- a-InGaZnO4 obtained at a quenching rate of 3 K ps⁻¹, Ga atom (bonded to 5 O; 3.47 Å from the defect) at an O vacancy (charge +2; the missing O was bonded to 3 In; nearest metals In at 1.9 Å, In at 2.3 Å, In at 2.3 Å, Ga at 3.0 Å and Ga at 3.5 Å): HSE06 on r²SCAN geometries (remark: such values missed their lab check; a learned potential made the glass) quadrupole interaction constant C_Q of the ⁷¹Ga nucleus 12.0 MHz